Computed values

Task: estimate the DFT-PBEsol result for monoclinic Mo3 Ti4 (C2/m, #12) (+3% biaxial strain in (100), no Poisson relaxation).
Answer: ΔE vs. the undeformed cell 28.53 meV atom⁻¹ and average in-plane stress (tensile positive) 9.713 GPa

Task: estimate the mBJ result for trigonal ordered ZnS0.125Se0.875 (P3m1, #156).
Answer: directionally averaged hole effective mass (harmonic mean) 0.539 m0

Task: estimate the optPBE-vdW result for NiPtAuZn (P4/mmm) (spins ferromagnetic).
Answer: V/N 14.8 A^3/atom

Q: What does PBE0 give for hexagonal La1 Se1 Te1 Tl1 (P-6m2, #187)?
A: The computed energy gap is 2.51 eV.